Computed values

compound & symmetry & method & result \\
\hline
monoclinic C2H5N4Cl & P21, monoclinic & HSE06 & calculated band gap 5.19 eV \\
monoclinic C2H2BF3IN & P21/c, monoclinic & r²SCAN+rVV10 & field gradient Vzz (B) 0.86 ×10²¹ V/m²; field gradient's asymmetry (B) 0.14; quadrupole coupling size (B) 0.845 MHz; highest NQR line (B) 0.424 MHz; field gradient Vzz (N) -2.43 ×10²¹ V/m²; field gradient's asymmetry (N) 0.09 \\